[r2SCAN+U] SrTiVO5 (space group C2/c): field gradient Vzz (Sr) = 10.3 ×10²¹ V/m², field gradient's asymmetry (Sr) = 0.06, quadrupole coupling size (Sr) = 76.0 MHz, highest NQR line (Sr) = 12.7 MHz, field gradient Vzz (Ti) = -8.41 ×10²¹ V/m², field gradient's asymmetry (Ti) = 0.24
[r2SCAN+U] NaTlNpF6 (space group P-31c, no. 163): field gradient Vzz (F) = 2.93 ×10²¹ V/m², field gradient's asymmetry (F) = 0.43